Simulation summary

LaMgNO (Pca2_1), neutral magnesium on the lanthanum site, 32-atom cell by HSE06 hybrid DFT -> computed largest Eg near the Fermi energy 2.182 eV, computed energy separation between the highest filled and lowest empty states 0.000 eV, largest on-site spin moment 0.250 Bohr magnetons
Mo2N6TaW3 (P3m1), neutral nitrogen monovacancy (site 3 of 6), 48-atom cell, from the pure elements by r²SCAN+D3(BJ) -> ΔEf 1.41 eV
La8Ge5Bi (I-4), Si substituting for Ge (site 1 of 2), 1 in 10 by DFT (PBEsol) -> ΔE_sub 0.41 eV
Al3S6Y2 (C2) by PET-MAD-S 1.6 (machine-learned potential) -> average volume per atom 20.5 A^3/atom
HfTiAuCu (P4mm), (110) surface, 6.9 Å film by DFT-LDA -> mean density of states in a window of roughly ±0.2 eV centred on EF 0.894 states/eV per atom
ordered WGe0.5Si1.5 (Immm) by SevenNet-l3i5 (machine-learned potential) (remark: without LO-TO splitting) -> maximum zone-center phonon frequency (no LO-TO splitting) 462 cm^-1
CsSrCl3 (P4/mbm), (100) surface, 7.8 Å film by HSE12s -> E_vac − E_CBM 1.62 eV
YbPb (P4/mmm), (101) surface, 5.5 Å film by r2SCAN meta-GGA -> work function φ 3.42 eV
HfPt2Si2 (I4/mmm) by r2SCAN meta-GGA -> average volume per atom 15.9 A^3/atom
SnN2 (Pa-3), (001) surface, 7.6 Å film by r2SCAN meta-GGA -> ionization energy 4.19 eV
(10-10) CMoW surface (P-3m1), 7.9 Å film by DFT (PBEsol) -> mean density of states in a window of roughly ±0.2 eV centred on EF 0.664 states/eV per atom
(100) Al4Mo surface (I4/m), 9.8 Å film by HISS -> work function φ 4.71 eV
SrSnO3 (Imma), Ca substituting for Sr, 1 in 6 by SCAN (remark: doubtful: it includes the strain energy of another functional's geometry) -> ΔE_sub 0.13 eV
Cu2HfTe3 (P-1), silver incorporated on the copper sublattice (next to 1 Cu, 2 Hf and 4 Te), 1 in 8 by r2SCAN meta-GGA -> cell length a 4.111 Å, unit-cell parameter b 7.310 Å, unit cell dimension c 10.46 Å, average of the 7 shortest interatomic distances from the doping site 2.859 Å, ΔV/V (per-atom volumes) 1.506 %
Co2NiPd2Pt7 (I4mm) by DFT (PBEsol) -> total magnetic moment per atom 0.55 μ_B/atom
(10-10) CsMo2O8V surface (P-3m1), 4.9 Å film by r2SCAN meta-GGA -> ionization energy 5.49 eV
ordered In0.75Ga0.25P0.5As0.5 (R3m) by r²SCANh -> computed largest Eg near the Fermi energy 0.826 eV, computed energy separation between the highest filled and lowest empty states 0.826 eV
Ti3Rh (Cmcm) by PET-OMAD-S (machine-learned potential) -> average volume per atom 15.1 A^3/atom
CoHf3Si3 (C2/m), antimony incorporated on the silicon sublattice (next to 3 Co, 5 Hf and 1 Si), 16.7% Sb by DFT (PBEsol) (remark: doubtful: the average over energy may be far from the value at the Fermi level itself, and can even change the other way) -> mean density of states in a window of roughly ±0.4 eV centred on EF 0.485 states/eV per atom
(100) FeNi3 surface (P4/nmm), 4.9 Å film by r2SCAN meta-GGA -> work function φ 4.28 eV
Nb3WSe8 (Cm), sheet, 1 layer by rVV10 -> E_form -0.61 eV atom⁻¹
MoP2Ti2 (P4/mbm) by BLYP -> E_form -0.79 eV atom⁻¹
(001) PbPo surface (Fm-3m), 9.9 Å film by PET-MAD-S 1.6 (machine-learned potential) -> surface energy per unit area 0.26 J/m2
CoC14N2H18O5 (Pm), fluorine incorporated on the oxygen sublattice (site 1 of 5), 1 in 5 by DFT-LDA (remark: doubtful: the moment doesn't fit the electron count, so bands are partly filled on this k-mesh) -> computed largest Eg near the Fermi energy 0.848 eV, computed energy separation between the highest filled and lowest empty states 0.000 eV